Calculated properties

Sc5SiTe4 (I4/m), under biaxial strain of +1.5% in the (001) plane | r2SCAN meta-GGA | mean density of states in a window of roughly ±0.2 eV centred on EF: 0.602 states/eV per atom | total energy per atom referenced to zero strain: 4.420 meV/atom | direction-averaged in-plane stress σip (positive for tension): 1.828 GPa
CoNi4Cu3 (P3m1), keeping the CoAg4Cu3 lattice | DFT (PBEsol) | mean density of states in a window of roughly ±0.2 eV centred on EF: 1.260 states/eV per atom | spin polarisation near the Fermi level: -60.74 % | highest spin magnetic moment among all atomic sites: 1.827 μ_B
V4Cu (Fmmm), pressurized to 12 GPa | DFT (PBEsol) | mean density of states in a window of roughly ±0.2 eV centred on EF: 1.011 states/eV per atom | G_Hill: 66.28 GPa | Young's modulus (Voigt–Reuss–Hill average): 182.0 GPa | isotropic Poisson ratio (VRH): 0.373 | aggregate compressional wave velocity VP: 6.620 km/s | transverse elastic wave velocity in the polycrystal: 2.979 km/s
Ni2CuSn (Fm-3m), -3% biaxial strain in the (111) plane | DFT (PBEsol) | mean density of states in a window of roughly ±0.2 eV centred on EF: 0.513 states/eV per atom | mean magnitude of the group velocity on the Fermi surface: 6.375 10⁵ m/s | total energy per atom referenced to zero strain: 24.88 meV/atom | direction-averaged in-plane stress σip (positive for tension): -10.51 GPa
Ta5Au (C2/m) | rVV10 | mean density of states in a window of roughly ±0.2 eV centred on EF: 0.802 states/eV per atom
Al4N2AsSb (Pmm2), under biaxial strain of +2% in the (100) plane | r²SCAN+SOC | mean density of states in a window of roughly ±0.2 eV centred on EF: 0.180 states/eV per atom
SbGa2NAs2 (Imm2) | r²SCAN+D3(BJ) | mean density of states in a window of roughly ±0.2 eV centred on EF: 0.288 states/eV per atom
Ca3Cu2O5 (Immm) | r2SCAN meta-GGA | mean density of states in a window of roughly ±0.2 eV centred on EF: 0.224 states/eV per atom
NbNi2Pt3Al2 (P3m1) | r2SCAN meta-GGA | mean density of states in a window of roughly ±0.2 eV centred on EF: 0.498 states/eV per atom
hexagonal VB2 | LAK | mean density of states in a window of roughly ±0.2 eV centred on EF: 0.391 states/eV per atom | mean magnitude of the group velocity on the Fermi surface: 5.040 10⁵ m/s
HfTiCSi (Pm) | r²SCAN-L | mean density of states in a window of roughly ±0.2 eV centred on EF: 0.376 states/eV per atom
W3S2 (I4/mmm) | DFT-LDA | mean density of states in a window of roughly ±0.2 eV centred on EF: 0.737 states/eV per atom
ZnPd2Ag (Fm-3m), keeping the MgPd2Ag lattice | DFT (PBEsol) | mean density of states in a window of roughly ±0.2 eV centred on EF: 0.208 states/eV per atom | mean magnitude of the group velocity on the Fermi surface: 8.806 10⁵ m/s
W3CAs (Cmcm) | N12 | mean density of states in a window of roughly ±0.2 eV centred on EF: 0.626 states/eV per atom
Co3Mo (P63/mmc), on the lattice of Co3Ni | AM05 | mean density of states in a window of roughly ±0.2 eV centred on EF: 0.975 states/eV per atom | highest spin magnetic moment among all atomic sites: 0.001 μ_B
CdTe (I4/mmm) | DFT-LDA | mean density of states in a window of roughly ±0.2 eV centred on EF: 0.338 states/eV per atom | mean magnitude of the group velocity on the Fermi surface: 6.093 10⁵ m/s